{"compound": "Na2SSeSr", "space_group": "P3m1", "system": "superlattice, 3/3 stacking", "method": "HSE06", "formation energy from the elements [eV atom⁻¹]": -1.59}
{"compound": "GaNiV6", "space_group": "Pm-3", "system": "superlattice, 1/1 stacking", "method": "PET-OMat-S (machine-learned potential)", "formation energy from the elements [eV atom⁻¹]": -0.17}
{"compound": "GeIr4Si", "space_group": "Pmc2_1", "system": "superlattice, 1/1 stacking", "method": "PBEsol", "formation energy from the elements [eV atom⁻¹]": -0.30}
{"compound": "PdNiGe", "space_group": "P4/nmm", "method": "r2SCAN-L", "remark": "doubtful: it includes the strain energy of another functional's geometry", "formation energy from the elements [eV atom⁻¹]": -0.40}
{"compound": "GaOPZn", "space_group": "Pmc2_1", "method": "revTPSS", "remark": "doubtful: it includes the strain energy of another functional's geometry", "formation energy from the elements [eV atom⁻¹]": -0.72}
{"compound": "BiCa2Cu2Sb", "space_group": "P-4m2", "system": "superlattice, 1/1 stacking", "method": "r²SCAN", "formation energy from the elements [eV atom⁻¹]": -0.64}
{"compound": "BaMgO4", "space_group": "C2", "method": "PBEsol", "formation energy from the elements [eV atom⁻¹]": -1.71}
{"compound": "GeSiY", "space_group": "P6/mmm", "system": "superlattice, 3/3 stacking", "method": "r2SCAN+D3(BJ)+SOC", "formation energy from the elements [eV atom⁻¹]": -0.54}
{"compound": "GeNi2SiZr", "space_group": "P4/mmm", "system": "superlattice, 2/2 stacking", "method": "r²SCAN", "formation energy from the elements [eV atom⁻¹]": -0.72}
{"compound": "MoSe2F", "space_group": "R-3m", "method": "PBEsol", "remark": "doubtful: the cell's symmetry or starting geometry may have kept it from a lower structure", "formation energy from the elements [eV atom⁻¹]": -0.60}
{"compound": "TiMoMgC", "space_group": "P63mc", "method": "PBEsol", "formation energy from the elements [eV atom⁻¹]": -0.33}
{"compound": "Sc2SeZn", "space_group": "Cmcm", "method": "PET-MAD-S 1.6 (machine-learned potential)", "formation energy from the elements [eV atom⁻¹]": -1.11}
{"compound": "CaLaGa4", "space_group": "F-43m", "method": "TM", "remark": "doubtful: it includes the strain energy of another functional's geometry", "formation energy from the elements [eV atom⁻¹]": -0.57}
{"compound": "Sr3CaCuAgSb2", "space_group": "Pm", "system": "2 + 2 superlattice", "method": "HSE06", "formation energy from the elements [eV atom⁻¹]": -0.68}
{"compound": "Cr2NbTaV2", "space_group": "Imm2", "system": "superlattice, 1/1 stacking", "method": "WC", "remark": "doubtful: it includes the strain energy of another functional's geometry", "formation energy from the elements [eV atom⁻¹]": -0.13}
{"compound": "Ni2PdPtSi2", "space_group": "P4mm", "system": "superlattice, 1/1 stacking", "method": "PET-OMat-S (machine-learned potential)", "formation energy from the elements [eV atom⁻¹]": -0.66}